a-HfO₂ with a V₃W overlayer by r2SCAN (remark: a learned potential made the glass; this method failed a lab check: effective work function on HfO₂) → Φm,eff 3.69 eV
Ge(100) (Fd-3m)/BeO(10-10) (P6₃mc) junction by r²SCAN+rVV10 → work of separation W_sep 0.695 J/m2, shortest nearest-neighbour distance across the interface 2.10 Å, interface dipole barrier 0.837 eV
ScPtSb(110) (F-43m)/BP(110) (F-43m) junction by r²SCAN+rVV10 → work of separation W_sep 1.89 J/m2, shortest nearest-neighbour distance across the interface 2.30 Å, interface dipole barrier -1.20 eV
Ti(10-11) (P6₃/mmc)/InSiTe₃(0001) (P-31m) junction by r²SCAN+rVV10 (remark: this method failed a lab check: work of separation) → work of separation W_sep 2.41 J/m2
CeO₂(111) (Fm-3m)/Si(111) (Fd-3m) junction by r²SCAN+rVV10 → work of separation W_sep 3.10 J/m2, shortest nearest-neighbour distance across the interface 1.66 Å, interface dipole barrier 0.106 eV
TaTe₄(100) (P4/mcc)/SrCN₂(01-12) (R-3m) junction by r²SCAN+rVV10 → shortest nearest-neighbour distance across the interface 2.44 Å, interface dipole barrier 0.836 eV
Pnma Ni2Si(100) on P63/mmc Cd(0001) by r²SCAN+rVV10 → work of separation W_sep 2.29 J/m2, shortest nearest-neighbour distance across the interface 2.55 Å, V_CPD 0.765 eV
F-43m CdTe(111)B on P21 Te2O5(100) by r²SCAN+rVV10 → work of separation W_sep 1.19 J/m2, shortest nearest-neighbour distance across the interface 1.87 Å, interface dipole barrier -2.43 eV
Au(110) (Fm-3m)/GdScO₃(001) (Pnma) interface by r²SCAN+rVV10 with HSE06 band edges (remark: this method failed a lab check: a barrier's change between two metals on one substrate; 4f levels left out) → Schottky barrier to the conduction band 4.34 eV, Schottky barrier to the valence band 1.94 eV
GaP₀.₃₁₂₅As₀.₆₈₇₅/Al₀.₁₈₇₅Ga₀.₈₁₂₅As₀.₂₅P₀.₇₅ heterojunction (substrate: GaAs(001)) by HSE06+SOC → conduction band offset (Al0.1875Ga0.8125As0.25P0.75 relative to GaP0.3125As0.6875) -0.0609 eV, valence band offset (GaP0.3125As0.6875 relative to Al0.1875Ga0.8125As0.25P0.75) 0.231 eV, computed bandgap of GaP0.3125As0.6875 1.55 eV, computed bandgap of Al₀.₁₈₇₅Ga₀.₈₁₂₅As₀.₂₅P₀.₇₅ 1.72 eV
P6422 TaSi2(0001) on P63/mmc Pr(0001) by r²SCAN+rVV10 → work of separation W_sep 2.91 J/m2, shortest nearest-neighbour distance across the interface 2.76 Å, V_CPD 1.02 eV
Cu₂MoO₅ (C2/m) by r2SCAN → maximum on-site magnetic moment 0.63 μB, spontaneous magnetization 0.00 T, energy change from FM to the most stable non-FM ordering -13 meV per magnetic atom
NaBr(100) (Fm-3m) grown on CuI(100) (F-43m) by r²SCAN+rVV10 with HSE06 band edges → valence band offset (NaBr relative to CuI) -2.57 eV, conduction band offset (NaBr relative to CuI) 0.211 eV
vertical CF/Cu₂WS₄ heterostructure of monolayers by r²SCAN+rVV10 with HSE06 band edges (remark: this method failed a lab check: barrier for holes) → valence band offset (Cu₂WS₄ relative to CF) 2.65 eV
R-3m LiCoO2(10-14) on P63/mmc MoSe2(0001), fit 2 by r²SCAN+rVV10 with HSE06 band edges → valence band offset (LiCoO₂ relative to MoSe₂) -0.982 eV, conduction band offset (LiCoO₂ relative to MoSe₂) 1.87 eV
VNi₃(001) (I4/mmm)/TaAs(001) (I4₁md) junction by r²SCAN+rVV10 → shortest nearest-neighbour distance across the interface 2.60 Å, V_CPD 0.332 eV